{"formula": "SnTeSe", "case": "2D form", "xc": "PBE", "workfunction [eV]": 5.21}
{"formula": "SbVSe4", "case": "sheet, +0.8% uniaxial strain in its plane, at right angles to a shortest lattice vector", "xc": "LDA", "workfunction [eV]": 5.34}
{"formula": "SnCuO2", "case": "sheet", "xc": "LDA", "remark": "doubtful", "workfunction [eV]": 5.21}
{"formula": "Ga2SSeTe", "case": "sheet", "xc": "PBEsol", "remark": "doubtful", "workfunction [eV]": 5.17}
{"formula": "LaCBr", "case": "sheet", "xc": "PBE", "workfunction [eV]": 4.68}
{"formula": "hafnium molybdenum telluride HfMoTe4", "case": "2D form, both in-plane lattice constants changed by +1.6%", "xc": "r²SCAN", "remark": "doubtful: the cells may differ in a second way, such as a distortion that only some of them made, so their differences needn't come from the stated change", "workfunction [eV]": 5.42}
{"formula": "titanium vanadium oxide TiVO4", "case": "2D form", "xc": "PBEsol", "workfunction [eV]": 6.29}
{"formula": "NbSnS2Se2", "case": "2D form", "xc": "PBEsol", "workfunction [eV]": 5.51}
{"formula": "HfTe2", "case": "sheet", "xc": "PBE", "workfunction [eV]": 4.74}
{"formula": "TaWS3Se", "case": "2D form", "xc": "RPBE", "remark": "doubtful", "workfunction [eV]": 5.47}
{"formula": "copper(II) oxide", "case": "2D form, lattice parameters set to SnO values", "xc": "PBE", "workfunction [eV]": 5.10}
{"formula": "Zr2Sn2SSe7", "case": "2D form, uniaxial strain εyy = +2.4%, y in-plane and ⊥ shortest lattice vector", "xc": "r2SCAN+rVV10", "workfunction [eV]": 6.04}
{"formula": "MoSSe", "case": "2D form", "xc": "PBE", "workfunction [eV]": 4.77}
{"formula": "ordered SnS1.5Se0.5", "case": "2D form, lattice parameters set to W2S3Se values", "xc": "LDA", "remark": "doubtful", "workfunction [eV]": 5.48}
{"formula": "titanium tin sulfide TiSnS4", "case": "2D form", "xc": "AM05", "remark": "doubtful", "workfunction [eV]": 6.32}
{"formula": "HfZrSe3Te", "case": "2D form", "xc": "RPBE", "workfunction [eV]": 4.83}
{"formula": "HfPtSeSTe2", "case": "2D form", "xc": "PBEsol", "workfunction [eV]": 4.56}
{"formula": "hafnium vanadium selenide Hf3VSe8", "case": "2D form", "xc": "PBEsol", "remark": "doubtful", "workfunction [eV]": 5.25}
{"formula": "niobium tungsten telluride NbWTe4", "case": "2D form, both in-plane lattice constants changed by +3%", "xc": "r²SCAN", "workfunction [eV]": 5.09}
{"formula": "ordered W0.5Mo0.5Te2", "case": "2D form, both in-plane lattice constants changed by +1%", "xc": "revPBE", "workfunction [eV]": 4.32}
{"formula": "TiTaS2Te2", "case": "2D form, lattice parameters set to HfTaS2Te2 values", "xc": "PBE", "workfunction [eV]": 4.85}
{"formula": "PdTaNbTe6", "case": "sheet", "xc": "PBE", "workfunction [eV]": 4.69}
{"formula": "V3GeSe8", "case": "2D form, both in-plane lattice constants changed by +4.8%", "xc": "LDA", "workfunction [eV]": 5.68}
{"formula": "niobium tungsten sulfide NbW3S8", "case": "2D form, +2.4% uniaxial strain along the shortest lattice vector, other dimensions fixed", "xc": "PBE", "workfunction [eV]": 5.77}
{"formula": "hafnium zirconium tantalum sulfide HfZrTaS6", "case": "2D form, both in-plane lattice constants changed by +0.75%", "xc": "PBEsol", "workfunction [eV]": 5.33}
{"formula": "VPBr", "case": "sheet, +2% biaxial strain in its plane", "xc": "LDA", "remark": "doubtful", "workfunction [eV]": 4.39}
{"formula": "vanadium(III) oxybromide", "case": "2D form, lattice parameters set to TiOBr values", "xc": "PBEsol", "workfunction [eV]": 5.09}
{"formula": "AlTaSe2Te2", "case": "2D form, uniaxially strained by -3% along a shortest lattice vector", "xc": "PBEsol", "workfunction [eV]": 4.72}
{"formula": "LiSbSe2", "case": "sheet", "xc": "PBE", "remark": "doubtful", "workfunction [eV]": 4.62}
{"formula": "tantalum tin selenide TaSnSe4", "case": "2D form, both in-plane lattice constants changed by +4.8%", "xc": "r²SCAN", "workfunction [eV]": 5.49}
{"formula": "rhodium dioxide", "case": "2D form", "xc": "PBE", "workfunction [eV]": 7.24}
{"formula": "AuGaSSe", "case": "2D form", "xc": "PBE", "remark": "doubtful", "workfunction [eV]": 5.17}